PET-OMat-S (machine-learned potential) gives Ti2V2Si3Hf [Pmmm] an E_form of -0.39 eV per atom.
PBE+U predicts that lithium iron tin oxide (LiFeSnO4) [Imma] has an E_form of -2.02 eV per atom.
r²SCAN predicts that CoSb2O4 [P4_2/mbc] (remark: doubtful: it includes the strain energy of another functional's geometry) has an E_form of -1.30 eV per atom.
r²SCAN predicts that Ga7BAs8 [Pm] has an E_form of -0.36 eV per atom.
GGA-PBEsol predicts that WPtS2Se2 [Imm2] (remark: doubtful: it includes the strain energy of another functional's geometry) has an E_form of -0.33 eV per atom.
vdW-DF-C09 gives Al6P5As [P3m1] an E_form of -0.57 eV per atom.
r²SCAN+D3(BJ) predicts that bismuth selenide (BiSe) [P6_3/mmc] (remark: doubtful: it includes the strain energy of another functional's geometry) has an E_form of -0.14 eV per atom. Experimentally, BiSe (P-3m1) has a formation enthalpy of -46.1 kJ/mol (298.15 K).
DFT-LDA predicts that lead zirconium hafnium oxide (Pb3Zr2HfO9) [Amm2] (remark: doubtful: it includes the strain energy of another functional's geometry) has an E_form of -2.78 eV per atom.